{"compound": "MgZr5Ru6", "space_group": "Immm", "method": "r2SCAN", "CIE L*": 75, "color coordinate a*": 3, "b* coordinate in CIELAB colour space": -1, "chroma C*": 3}
{"compound": "TiIrPdZn intermetallic", "space_group": "I-4m2", "method": "r2SCAN", "CIE L*": 78, "color coordinate a*": 0.00, "b* coordinate in CIELAB colour space": 0.00, "chroma C*": 0.00}